Simulation summary

r2SCAN+U gives the (100) surface of SrFe3(P2O7)2 in P21/c (ending in O (out of PO) over half a plane of Sr, P (out of PO) and O) an atom-projected moment m of the Fe atoms closest to the surface of 3.37 μB. HSE06 gives the (100) surface of Sr-åkermanite (Sr2MgSi2O7) in P-421m (ending in O over Sr, from the bulk band edges) an ionisation energy of 8.2 eV.